{"formula": "Ge3SSeTe", "sg": "P1", "case": "neutral S vacancy (site 1 of 2), 36-atom cell, from the pure elements", "xc": "PET-MAD-S 1.6 (machine-learned potential)", "formation energy [eV]": 2.06}
{"formula": "CsRbAuP", "sg": "Ama2, orthorhombic", "case": "neutral He interstitial, 32-atom cell, from the pure elements", "xc": "MS1", "remark": "doubtful: it includes the strain energy of another functional's geometry", "formation energy [eV]": 0.55}
{"formula": "Ba3ScFe2O9", "sg": "P-3m1", "case": "neutral Sc-on-Ba antisite (site 2 of 2), 30-atom cell, from the pure elements", "xc": "OFR2", "remark": "doubtful: it includes the strain energy of another functional's geometry", "formation energy [eV]": -1.07}
{"formula": "Sr3GeO", "sg": "Imma", "case": "neutral Ge interstitial, 30-atom cell, from the pure elements", "xc": "MACE-MPA-0+D3(BJ) (machine-learned potential)", "formation energy [eV]": 0.92}
{"formula": "Lu2O2Se", "sg": "P6_3/mmc, hexagonal", "case": "neutral O self-interstitial, 30-atom cell, from the pure elements", "xc": "r2SCAN+D3(BJ)", "formation energy [eV]": -0.19}
{"formula": "Zr6PtGe2", "sg": "P31m, trigonal", "case": "neutral Zr vacancy (4-fold site), 27-atom cell, from the pure elements", "xc": "r2SCAN+SOC", "remark": "doubtful: it includes the strain energy of another functional's geometry", "formation energy [eV]": 2.54}
{"formula": "InGa3Se3S", "case": "neutral Ga on the In site in a sheet, 32-atom cell, from the pure elements", "xc": "vdW-DF3-opt1", "remark": "doubtful: it includes the strain energy of another functional's geometry", "formation energy [eV]": -0.36}
{"formula": "HfTiN2", "sg": "R3m", "case": "neutral Hf-on-Ti antisite, 28-atom cell, from the pure elements", "xc": "r2SCAN+SOC", "remark": "doubtful: it includes the strain energy of another functional's geometry", "formation energy [eV]": 0.02}
{"formula": "In4Sb3Se", "sg": "I-42m", "case": "neutral In-on-Se antisite, 32-atom cell, from the pure elements", "xc": "SevenNet-0 (machine-learned potential)", "formation energy [eV]": 1.41}
{"formula": "GaAl5As3Sb3", "sg": "Cm, monoclinic", "case": "neutral Sb vacancy (site 3 of 3), 24-atom cell, from the pure elements", "xc": "HSE06 hybrid DFT", "remark": "doubtful: it includes the strain energy of another functional's geometry", "formation energy [eV]": 3.56}
{"formula": "HfSn2GeO8", "sg": "P-4m2, tetragonal", "case": "neutral O vacancy (next to 1 Ge and 2 Sn), 24-atom cell, from the pure elements", "xc": "MACE-MPA-0 (machine-learned potential)", "formation energy [eV]": 3.61}
{"formula": "Au13Cu3", "sg": "Amm2", "case": "neutral Au vacancy (site 2 of 7), 32-atom cell, Au-rich", "xc": "r2SCAN+SOC", "remark": "doubtful: it includes the strain energy of another functional's geometry", "formation energy [eV]": 0.54}